Calculated properties

| crystal | space group | system | method | remark | result |
|---|---|---|---|---|---|
| first intermediate in the aqueous cleavage of the Si-O bond of Si(OSi(OH)3)2F-OSi(OH)3 (a cluster model of SiO2) by water | - | 3 further explicit waters, in pure water, associative path; at this point: adduct | ωB97M-V/SMD//B3LYP-D4 | - | Wiberg bond index of the Si–O bond to the leaving group 0.60; central Si atomic charge (IAO) 1.96 e; IAO charge on the leaving O -1.02 e |
| wurtzite Al0.67Sc0.33N with Ti on 4.17% of the cation sites and C on 4.17% of the anion sites | - | fully relaxed, single Al30Sc16Ti2C2N46 SQS | DFT-LDA | the same calculation in r2SCAN+rVV10 missed its lab check | k_t² 28.9 % |
| gas-phase ZrO⁺ production via e⁻ + ZrO(OH) → ZrO⁺ + OH + 2e⁻ | - | - | ωB97M-V//ωB97X-D3(BJ) | not checked against measurements | thermodynamic energy threshold E_thr at 0 K 11.78 eV |
| gas-phase reaction Zr(NMe2)3(OMe) → ZrH(NMe2)3 + HCHO | - | - | r²SCAN-D4//PBE0-D3(BJ) | not checked against measurements | reaction enthalpy at 298 K 257.7 kJ mol⁻¹ |
| beta-gallia | - | gallium-site vacancy, 4-fold O-coordinated Ga site, mean distance 1.84 Å, total magnetic moment 1 μB for q = -2 and 0 μB for q = -3, metastable configuration for q = -2 | hybrid DFT (HSE06) | one charge is never the lowest (negative U); such values missed their lab check | PL FWHM (0 K, electron capture, initial charge -2) 0.64 eV |
| P21/c Hf0.5Zr0.5O2 | - | lattice-matched to the polar phase's (011) plane under +1% biaxial strain, own minimum-energy orientation, cation disorder from a single Hf16Zr16O64 SQS | DFT (PBEsol) | not checked against measurements | min(a_pc, b_pc, c_pc) 4.989 Å; intermediate edge length of the pseudocubic cell 5.236 Å; largest pseudocubic lattice parameter 5.295 Å |
| (CH3)3CNH2 adsorbed on Mo/N-terminated β-Mo2N(001) | - | - | detailed balance with unit sticking on rev-vdW-DF2 | this method missed its lab check on binding energies | log10 of the rate constant for desorption in s⁻¹ at 200 °C 1.1; log10 of the rate constant for desorption in s⁻¹ at 300 °C 3.9; log10 of the rate constant for desorption in s⁻¹ at 400 °C 5.8 |
| beta-trisilicon tetranitride | P63/m | gallium on the silicon site, minimum-energy configuration at every charge state | hybrid DFT (HSE06) | not checked against measurements | relaxation volume of the defect with charge -1, electron chemical potential at the VBM 6.7 Å^3; defect relaxation volume in charge state -1 at E_F = E_CBM 4.5 Å^3; slope of defect formation energy vs. (001) biaxial tensile strain, charge state -1, Fermi level at VBM -150 meV/%; minimum ∂E_form/∂ε over orientations, uniaxial tension along [100] with lateral relaxation, charge state -1, Fermi level at E_v -56 meV/%; max ∂E_form/∂ε for [100] uniaxial stress, tension positive, maximum taken over orientations, charge state q = -1, ε_F = VBM -24 meV/% |